PET-OMat-S (machine-learned potential) predicts that Mg2Fe3In [R-3m] has a formation energy per atom of 0.13 eV per atom.